[LDA] PbCdSn2Se4 in #12 (remark: doubtful: it includes the strain energy of another functional's geometry): E_f = -0.44 eV per atom
[r²SCAN+rVV10] BaVF6 in R-3m (remark: doubtful: it includes the strain energy of another functional's geometry): E_f = -3.67 eV per atom
[r²SCAN-L] SrIr2Ge2 in I4/mmm (remark: doubtful: it includes the strain energy of another functional's geometry): E_f = -0.67 eV per atom
[r²SCAN] Pt4Ni5 in I4/mmm: E_f = -0.10 eV per atom
[rVV10] Hf2TaS4Se2 in #12: E_f = -1.34 eV per atom
[r²SCAN] BaGeOsO6 in P312: E_f = -1.85 eV per atom
[WC] CuCrO4 in #63 (remark: doubtful: it includes the strain energy of another functional's geometry): E_f = -1.31 eV per atom
[LDA] Sc3MnAl3Si2 in #189 (remark: not the ground state; doubtful: it includes the strain energy of another functional's geometry): E_f = -0.64 eV per atom
[r²SCAN+SOC] Y3Bi2S in #164 (remark: doubtful: it includes the strain energy of another functional's geometry): E_f = -1.45 eV per atom
[HSE06] Pd2Al in #62 (remark: doubtful: it includes the strain energy of another functional's geometry): E_f = -1.01 eV per atom
[rev-vdW-DF2] In5SbTe9 in #157: E_f = -0.22 eV per atom
[GGA-PBEsol] Mn3Co7 in #123 (remark: not the ground state; doubtful): E_f = 0.01 eV per atom
[HSE06] ordered CaRhSi0.5Ge0.5N in #11: E_f = -0.97 eV per atom
[HSE06] AlB2-type ZrB2 in P6/mmm (remark: doubtful: it includes the strain energy of another functional's geometry): E_f = -1.11 eV per atom [experiment: formation enthalpy = -326.6 kJ/mol (hexagonal, 298 K)]
[HSE06] CsCuSe in Cmcm: E_f = -0.88 eV per atom
[HSE06] Nb2Mn3Ge in #166 (remark: doubtful: the cell isn't fully relaxed): E_f = 0.06 eV per atom